Computed values

dissociation of MoO2Br2* into MoO2Br* and Br* on the Si-terminated Mo3Si(110) surface precovered with 8.9 Si atoms/nm², 1.35 nm² cell / rev-vdW-DF2 / d(Mo–Br) at the transition state for the bond being cleaved 3.09 angstrom / imaginary frequency of the transition state (magnitude, rigid slab) 54 cm-1 / net charge on the adsorbate at the saddle point (Bader partitioning) -2.43 e / zero-point energy correction to the forward activation energy -0.01 eV
MoBr4* + H* → MoBr3* + HBr* on Mo/Si-terminated tetragonal MoSi2(110) / rev-vdW-DF2 (remark: the saddle is only one stage's, and another may be higher; DFT didn't follow the whole path; the saddle is mainly another motion than the bond's breaking) / d(Mo–Br) at the transition state for the bond being cleaved 2.69 angstrom / bromine-hydrogen distance in the activated complex (bond being formed) 1.52 angstrom / imaginary frequency of the transition state (magnitude, rigid slab) 504 cm-1 / net charge on the adsorbate at the saddle point (Bader partitioning) -0.75 e / zero-point energy correction to the forward activation energy -0.02 eV
decomposition of surface-bound MoO2Br2 to surface-bound MoO2Br and Br on Mo(321) with 7.2 coadsorbed CO per nm², 1.11 nm² cell / rev-vdW-DF2 (remark: the saddle has no imaginary mode on a rigid slab; the layer rearranges into a higher form than its reference, and a lower one may exist) / d(Mo–Br) at the transition state for the bond being cleaved 3.75 angstrom / net charge on the adsorbate at the saddle point (Bader partitioning) -2.06 e / zero-point energy correction to the forward activation energy -0.01 eV